Computed values

Compound & Symmetry & Case & Method & Remark & Result \\
\hline
MgScSn$_6$ & P4/mmm & - & DFT-HSE06 & doubtful & density of states N(E) averaged over approximately E$_F$ ± 0.2 eV 0.363 states/eV per atom \\
NbWS$_4$ & Cm & - & rev-vdW-DF2 & - & density of states N(E) averaged over approximately E$_F$ ± 0.2 eV 0.483 states/eV per atom \\
Pt7Ir & Fm-3m & - & DFT-HSE06 & doubtful: it includes the strain energy of another functional's geometry & E$_f$ 0.0 eV/atom \\
Ga$_2$Al$_3$BAs$_6$ & Cm & (010) in-plane biaxial strain of +2.4%, no out-of-plane cell relaxation & DFT-r2SCAN & - & m$_e$* 0.15 m_e \\